Calculated properties

compound	space group	functional	g(EF) [per eV per atom]
Cu2PdSi	#119	DFT (r2SCAN)	0.37
AuLa2OP2	#12	DFT (r2SCAN)	0.030
In6Na2Tl	#166	DFT (r2SCAN)	0.38
AlScZr2	#63	DFT (r2SCAN)	1.04
CoLa3Sn7	#38	DFT (r2SCAN)	0.39
Ru4Si3Zn	#123	DFT (r2SCAN)	0.44
IrPt2	P-3m1	DFT (r2SCAN)	1.46
Ga10Nd3Ni	#47	DFT (r2SCAN)	0.24
Co2Zn5Zr4	#10	DFT (r2SCAN)	0.62
TmWC2	Pnma	DFT (r2SCAN)	0.28
O6RuScY	#163	DFT (r2SCAN)	0.38
PuTe	#221	r²SCAN+rVV10	0.99